First-principles data

Ni7Ge3Si (space group P-6m2) | GAM | calculated VBM–CBM gap 0.0 eV